DFT results

At the HSE06 level, MoP4 (C2/c) (r2SCAN-relaxed structure, a < c < b) (remark: its Fermi surface is small, so slight doping could change this greatly; this method found a gap on its coarse mesh, which may be false) shows a mean Fermi velocity v_F of 2.40 ×10⁵ m/s.
According to r2SCAN, MoSi2-type Au2Al (I4/mmm) (r2SCAN structure) (remark: the lattice has imaginary phonons at 295 K in one or more functionals) has a mean Fermi velocity v_F of 13.1 ×10⁵ m/s.
At the LAK level, CaBe2Ge2 (P4/nmm) (r2SCAN structure) shows a mean Fermi velocity v_F of 12.5 ×10⁵ m/s.
At the LAK level, Zr3In (Pm-3m) (r2SCAN structure) shows a mean Fermi velocity v_F of 4.16 ×10⁵ m/s.
According to r2SCAN, Ir4LaB4 (P4_2/n) (at the r2SCAN equilibrium geometry) has a mean Fermi velocity v_F of 3.68 ×10⁵ m/s.
According to HSE06, AgHf2 (I4/mmm) (at the r2SCAN equilibrium geometry) has a mean Fermi velocity v_F of 6.72 ×10⁵ m/s.
According to HSE06, Ni4YB (P6/mmm) (at the r2SCAN equilibrium geometry) has a mean Fermi velocity v_F of 6.11 ×10⁵ m/s.
According to r2SCAN, Sn2Hg2Sr (C2/m) (crystal structure from r²SCAN, cell edges b, c, a in order of increasing length) has a mean Fermi velocity v_F of 7.14 ×10⁵ m/s.
According to HSE06, LaIr3B2 (P6/mmm) (r2SCAN structure) has a mean Fermi velocity v_F of 6.27 ×10⁵ m/s.
At the PBEsol level, Ga5Pd (I4/mcm) (at the r2SCAN equilibrium geometry) shows a mean Fermi velocity v_F of 9.43 ×10⁵ m/s.
At the PBEsol level, RhNb (Pmma) (crystal structure from r²SCAN, cell edges b, c, a in order of increasing length) shows a mean Fermi velocity v_F of 4.73 ×10⁵ m/s.
According to r2SCAN, Mo2BC (Cmcm) (geometry optimized at the r²SCAN level, axis convention c < a < b) (remark: the lattice has imaginary phonons at 295 K in one or more functionals) has a mean Fermi velocity v_F of 5.42 ×10⁵ m/s.
At the HSE06 level, Sn5La2 (Cmmm) (r2SCAN-relaxed structure, a < c < b) shows a mean Fermi velocity v_F of 7.26 ×10⁵ m/s.
According to HSE06, SnNiLu (Pnma) (after r2SCAN structural relaxation, unit cell with b < a < c) has a mean Fermi velocity v_F of 6.46 ×10⁵ m/s.
At the PBEsol level, Rh2LiSi2 (P4/mbm) (at the r2SCAN equilibrium geometry) shows a mean Fermi velocity v_F of 6.63 ×10⁵ m/s.
At the r2SCAN level, RhSn4 (I41/acd) (r2SCAN structure) shows a mean Fermi velocity v_F of 6.90 ×10⁵ m/s.
At the r2SCAN level, rock-salt LaS (at the r2SCAN equilibrium geometry) (remark: without dispersion, so weakly bound layers or chains may lie too far apart) shows a mean Fermi velocity v_F of 7.85 ×10⁵ m/s.
According to LAK, ScRe2 (P63/mmc) (r2SCAN structure) has a mean Fermi velocity v_F of 4.89 ×10⁵ m/s.
At the LAK level, Rh7La2 (R-3m) (at the r2SCAN equilibrium geometry) shows a mean Fermi velocity v_F of 3.46 ×10⁵ m/s.
At the r2SCAN level, Bi3Ni (Pnma) (after r2SCAN structural relaxation, unit cell with b < a < c) (remark: without dispersion, so weakly bound layers or chains may lie too far apart) shows a mean Fermi velocity v_F of 4.75 ×10⁵ m/s.
According to r2SCAN + spin-orbit coupling, ScRu2 (P63/mmc) (r2SCAN structure) has a mean Fermi velocity v_F of 3.23 ×10⁵ m/s.
At the LAK level, Sn2Ag2Ba (I4/mmm) (at the r2SCAN equilibrium geometry) shows a mean Fermi velocity v_F of 9.00 ×10⁵ m/s.
At the PBEsol level, ZnCaGe (P6_3/mmc) (at the r2SCAN equilibrium geometry) shows a mean Fermi velocity v_F of 4.56 ×10⁵ m/s.
At the r2SCAN + spin-orbit coupling level, C14 Os2Y (P6_3/mmc) (at the r2SCAN equilibrium geometry) shows a mean Fermi velocity v_F of 2.86 ×10⁵ m/s.
At the r2SCAN level, Bi3Ba4 (I-43d) (at the r2SCAN equilibrium geometry) (remark: without dispersion, so weakly bound layers or chains may lie too far apart) shows a mean Fermi velocity v_F of 2.14 ×10⁵ m/s.
At the PBEsol level, PtSbSe (P2_13) (at the r2SCAN equilibrium geometry) shows a mean Fermi velocity v_F of 4.84 ×10⁵ m/s.
According to LAK, Y3In5 (Cmcm) (r2SCAN structure, axes b < a < c) has a mean Fermi velocity v_F of 5.07 ×10⁵ m/s.
According to HSE06, Zn11Ca (I4_1/amd) (at the r2SCAN equilibrium geometry) has a mean Fermi velocity v_F of 9.44 ×10⁵ m/s.
According to LAK, AlLu (Pbcm) (geometry optimized at the r²SCAN level, axis convention c < a < b) has a mean Fermi velocity v_F of 3.23 ×10⁵ m/s.
According to HSE06, NiTiAs (Pnma) (after r2SCAN structural relaxation, unit cell with b < a < c) has a mean Fermi velocity v_F of 3.13 ×10⁵ m/s.
At the PBEsol level, C14 Mg2Ca (at the r2SCAN equilibrium geometry) shows a mean Fermi velocity v_F of 6.04 ×10⁵ m/s.
At the LAK level, AlAu2Hf3 (Fd-3m) (at the r2SCAN equilibrium geometry) shows a mean Fermi velocity v_F of 2.48 ×10⁵ m/s.